Calculated properties

ωB97M-V//ωB97X-D3(BJ) predicts that the gas-phase dissociative ionization e⁻ + SiF4(PMe3) → SiF3(PMe3)⁺ + F + 2 e⁻ (remark: not checked against measurements) has a thermochemical threshold energy at 0 K of 11.40 eV.
ωB97M-V//ωB97X-D3(BJ) predicts that the gas-phase dissociative electron attachment e⁻ + GeH(OMe) → Ge(OMe)⁻ + H (remark: not checked against measurements) has a thermochemical threshold energy at 0 K of 2.29 eV.